First-principles data

When Al segregated to the Σ3 (111)[1-10] symmetric tilt GB in body-centred cubic Mo (substitutional at Mo site, 1.45 solute atoms/nm²) is calculated with PBEsol + Landauer transport (remark: the same calculation in r2SCAN missed its lab check on pure metals' clean boundaries; may not be converged), the additional specific resistance due to the solute is 0.043 fΩ m², the RA is 0.815 fΩ m², the mean reflection coefficient for electrons is 50.5 % and the area-normalised Landauer conductance, G/A is 0.6198 ×10¹⁵ S/m².
When B at the Σ11 STGB (boundary plane (113), tilt axis [1-10]) in fcc Cu (solute in interstitial positions, 4.72 per nm² of boundary area) is calculated with PBEsol + Landauer transport (remark: the same calculation in r2SCAN missed its lab check on pure metals' clean boundaries; may not be converged), the additional specific resistance due to the solute is 0.29 fΩ m², the RA is 0.355 fΩ m², the mean reflection coefficient for electrons is 28.7 % and the area-normalised Landauer conductance, G/A is 0.8097 ×10¹⁵ S/m².
When Sn substituting for Cu at the (101)[010] symmetric tilt grain boundary in θ-CuAl2 (1.08 solute atoms per nm²) is calculated with r²SCAN + Landauer transport (remark: this method missed its lab check on pure metals' clean boundaries; a lower structure of the clean boundary exists; may not be converged), the additional specific resistance due to the solute is 0.119 fΩ m², the RA is 0.787 fΩ m², the mean reflection coefficient for electrons is 43.5 % and the area-normalised Landauer conductance, G/A is 0.5521 ×10¹⁵ S/m².
When substitutional B (Si site) at the (011) twin boundary of NiSi in the MnP structure (solute coverage 1.51 atoms/nm²) is calculated with LAK + Landauer transport (remark: the same calculation in r2SCAN missed its lab check on pure metals' clean boundaries; may not be converged), the additional specific resistance due to the solute is 0 fΩ m², the RA is 1.89 fΩ m², the mean reflection coefficient for electrons is 51.4 % and the area-normalised Landauer conductance, G/A is 0.2719 ×10¹⁵ S/m².
When B solute at the Σ9 (221)[1-10] STGB in fcc Rh (solute in interstitial positions, 4.62 per nm² of boundary area) is calculated with PBEsol + Landauer transport (remark: the same calculation in r2SCAN missed its lab check on pure metals' clean boundaries; may not be converged), the additional specific resistance due to the solute is 0.066 fΩ m², the RA is 0.473 fΩ m², the mean reflection coefficient for electrons is 51.5 % and the area-normalised Landauer conductance, G/A is 1.088 ×10¹⁵ S/m².
We ran PBEsol + Landauer transport on S substituting for Ru at the Σ5 (310)[001] symmetric tilt grain boundary in CsCl-type RuAl (3.55 solute atoms per nm²) (remark: the same calculation in r2SCAN missed its lab check on pure metals' clean boundaries; the solute changed the boundary's structure; may not be converged) and found that its additional specific resistance due to the solute is 0.080 fΩ m², its RA is 2.33 fΩ m², its mean reflection coefficient for electrons is 75.3 % and its area-normalised Landauer conductance, G/A is 0.3240 ×10¹⁵ S/m².
We ran PBEsol + Landauer transport on P_Al at the Σ5(310)[001] STGB in NiAl (CsCl structure) (solute coverage 1.29 atoms/nm²) (remark: the same calculation in r2SCAN missed its lab check on pure metals' clean boundaries; may not be converged) and found that its additional specific resistance due to the solute is 0.129 fΩ m², its RA is 0.685 fΩ m², its mean reflection coefficient for electrons is 40.8 % and its area-normalised Landauer conductance, G/A is 0.5957 ×10¹⁵ S/m².
When H at the (11-23)[1-100] symmetric tilt grain boundary in hcp Ru (solute in interstitial positions, 1.21 per nm² of boundary area) is calculated with LAK + Landauer transport (remark: the same calculation in r2SCAN missed its lab check on pure metals' clean boundaries; may not be converged), the additional specific resistance due to the solute is -0.006 fΩ m², the RA is 0.651 fΩ m², the mean reflection coefficient for electrons is 53.3 % and the area-normalised Landauer conductance, G/A is 0.8177 ×10¹⁵ S/m².
When interstitial O at the asymmetric 52.2° grain boundary (3 -4 0)/(2 -11 10) (Σ75) in bcc W (site ranked 106 of 117 from the most stable by a learned potential, 0.66 solute atoms per nm²) is calculated with PBEsol + Landauer transport (remark: the same calculation in r2SCAN missed its lab check on pure metals' clean boundaries; it moved off that site as it relaxed), the additional specific resistance due to the solute is 0.070 fΩ m², the RA is 1.55 fΩ m², the mean probability of electron backscattering into the (3 -4 0) grain for incidence from that grain is 57.7 %, the mean probability of electron backscattering into the (2 -11 10) grain for incidence from that grain is 58.3 % and the area-normalised Landauer conductance, G/A is 0.3753 ×10¹⁵ S/m².
When B solute at the Σ9 (221)[1-10] STGB in fcc Ir (solute in interstitial positions, 2.25 per nm² of boundary area) is calculated with PBEsol + Landauer transport (remark: the same calculation in r2SCAN missed its lab check on pure metals' clean boundaries; may not be converged), the additional specific resistance due to the solute is 0.038 fΩ m², the RA is 0.648 fΩ m², the mean reflection coefficient for electrons is 56.2 % and the area-normalised Landauer conductance, G/A is 0.8662 ×10¹⁵ S/m².
When an interstitial hydrogen impurity at the (011) twin interface in C54 TiSi2 (areal solute density 3.53 atoms/nm², lattice parameters ordered a < b < c) is calculated with r²SCAN + Landauer transport (remark: this method missed its lab check on pure metals' clean boundaries), the additional specific resistance due to the solute is -0.082 fΩ m², the RA is 0.741 fΩ m², the mean reflection coefficient for electrons is 31.2 % and the area-normalised Landauer conductance, G/A is 0.4211 ×10¹⁵ S/m².